First-principles data

| Compound | Space group | Case | Method | Result |
|---|---|---|---|---|
| rhombohedral Ba₇Ti(BO₃)₆ | R3̄, no. 148 | - | DFT (r2SCAN) | highest LO frequency of the IR-active modes 1348 1/cm |
| Sb2S3 | C2/m | holes | HSE06 + spin-orbit coupling | Seebeck coefficient S at T = 600 K and doping concentration 1e+18 cm⁻³ 698 uV/K; Seebeck coefficient S at T = 600 K and doping concentration 1e+19 cm⁻³ 500 uV/K; Seebeck coefficient S at T = 600 K and doping concentration 1e+20 cm⁻³ 303 uV/K; Seebeck coefficient S at T = 600 K and doping concentration 1e+21 cm⁻³ 109 uV/K |
| rutile ZnF₂ | P4₂/mnm, no. 136 | - | DFT (r2SCAN) | average on-site harmonic force constant for zinc 175 N/m; average on-site harmonic force constant for fluorine 111 N/m |
| orthorhombic CaTi₂SnO₆ (calcium titanium tin oxide) | Amm2, no. 38 | - | DFT (r2SCAN) | stiffness matrix element C44 42.6 GPa; stiffness matrix element C55 54.7 GPa; stiffness matrix element C66 100 GPa |
| SrMo2O2(P2O7)2 | P21/c | - | r²SCAN+U | u_rms(P) along a at 298 K 0.076 Å; RMS atomic displacement (P, b axis, 298 K) 0.073 Å; rms vibrational amplitude of phosphorus in the c direction at 298 K 0.071 Å; u_rms(O) along a at 298 K 0.107 Å; RMS atomic displacement (O, b axis, 298 K) 0.106 Å; rms vibrational amplitude of oxygen in the c direction at 298 K 0.101 Å |
| monoclinic Ca₂BiScO₆ (calcium bismuth scandium oxide) | P2₁/c, no. 14 | - | hybrid DFT (HSE06) | ε_inf 4.12; refractive index n 2.03; optical anisotropy Δn 0.019; normal-incidence reflectivity from ε_∞ 0.115; electronic polarizability α_e 15.6 Å³ per formula unit |
| rhombohedral KGdS₂ (potassium gadolinium sulfide) | R3̄m, no. 166 | at 600 K | r²SCAN+rVV10 | lattice contribution to the thermal conductivity along a within one grain of size 100 nm 2.4 W/m·K; b-axis κ_ph within one 100 nm crystallite 2.4 W/m·K; lattice contribution to the thermal conductivity along c within one grain of size 100 nm 0.92 W/m·K |
| rhombohedral SrGe₇P₁₂ | R3̄, no. 148 | - | DFT (r2SCAN) | one-dimensional r.m.s. amplitude of vibration of strontium atoms at 298 K 0.347 Å; one-dimensional r.m.s. amplitude of vibration of germanium atoms at 298 K 0.088 Å; one-dimensional r.m.s. amplitude of vibration of phosphorus atoms at 298 K 0.091 Å |
| monoclinic Ba₃In₂P₄ (barium indium phosphide) | C2/c, no. 15 | n-type conduction | r²SCAN + spin-orbit coupling | (S²σ/τ)_max at room temperature 19 ×10¹⁰ W/(m K² s); (S²σ/τ)_max at T = 600 K 35 ×10¹⁰ W/(m K² s); (S²σ/τ)_max at T = 900 K 43 ×10¹⁰ W/(m K² s) |
| LiGaW2O8 | P2/c | holes | HSE06 + spin-orbit coupling | Seebeck coefficient S at T = 600 K and doping concentration 1e+18 cm⁻³ 831 uV/K; Seebeck coefficient S at T = 600 K and doping concentration 1e+19 cm⁻³ 633 uV/K; Seebeck coefficient S at T = 600 K and doping concentration 1e+20 cm⁻³ 435 uV/K; Seebeck coefficient S at T = 600 K and doping concentration 1e+21 cm⁻³ 238 uV/K |
| tetragonal ZnSnAs₂ (zinc tin arsenide) | P4̄m2, no. 115 | - | HSE06 + spin-orbit coupling | equilibrium electron-hole pair density of the undoped crystal at room temperature 2.5e+14 cm⁻³; equilibrium electron-hole pair density of the undoped crystal at 600 K 8.8e+16 cm⁻³; equilibrium electron-hole pair density of the undoped crystal at 900 K 1e+18 cm⁻³ |
| orthorhombic Ge₂ON₂ | Imm2, no. 44 | at 600 K | DFT (r2SCAN) | lattice thermal conductivity (κ_l) along [100] 38 W/m·K; lattice thermal conductivity along [010] 22 W/m·K; κ_lat (c axis) 20 W/m·K |
| cubic AgCr₂Se₄ (silver chromium selenide) | Fd3̄m, no. 227 | at 300 K | DFT (r2SCAN) | median mean free path of heat-carrying phonons 91 nm; median speed of heat-carrying phonons 1.8 km/s; median lifetime of heat-carrying phonons 30 ps |
| HoNiC2 | Amm2 | - | DFT (r2SCAN) | axial thermal expansivity (1/a)(da/dT) at room temperature 11.0 ppm/°C; b-axis CTE at room temperature 2.7 ppm/°C; lattice thermal expansion coefficient (1/c)(dc/dT) at room temperature 9.6 ppm/°C |
| Zn3Ga2Se6 | R3 | - | DFT (r2SCAN) | ε_inf 6.47; ionic permittivity 3.22; refractive index n 2.54; optical anisotropy Δn 0.038; normal-incidence reflectivity from ε_∞ 0.190; electronic polarizability α_e 40.6 Å³ per formula unit |
| Rb3Sr2UO6 | C2/m | at 300 K | r²SCAN+U | lattice thermal conductivity (κ_l) along [100] 3.4 W/m·K; lattice thermal conductivity along [010] 3.0 W/m·K; κ_lat (c axis) 2.6 W/m·K |